Calculated properties

Ca<sub>2</sub>Ta<sub>2</sub>O<sub>7</sub> in #227 by PBEsol → polycrystalline Poisson's ratio ν (Hill average) 0.232, polycrystalline longitudinal elastic wave velocity v<sub>l</sub> 6.711 km s⁻¹, polycrystalline transverse sound velocity 3.965 km s⁻¹, Debye characteristic temperature from elastic data 558.1 K
TiMoRu<sub>2</sub> in #123, ε<sub>biax</sub> = +1.6% in the (100) plane, all other strains zero by PBEsol (remark: doubtful: the average over energy may be far from the value at the Fermi level itself, and can even change the other way) → DOS within ~0.2 eV of E<sub>F</sub> 0.779 states/eV per atom
InCrFCl<sub>2</sub> in #123, magnetic configuration: parallel by LDA → atomic volume 19 A^3/atom
BaSiO3 in P212121, +2.4% biaxial strain in the (001) plane, other dimensions held by SCAN0 → computed minimum direct band gap 7.226 eV, median energy of optical excitations 14.15 eV